Task: estimate the r2SCAN meta-GGA result for cleavage along a (111) plane doped with As at Si sites in CoSi2 (Fm-3m) (fluorite lattice, As sheet at 2.05 per nm² = 1 per 4 2D primitive cells, neutral cell, interplanar spacing at the cut 1.53 Å, Si termination on both cleaved faces).
Answer: decohesion energy without relaxation at a separation of 2.2 Å beyond the equilibrium interplanar spacing 2.871 J/m^2 and unrelaxed cleavage energy at full separation 3.022 J/m^2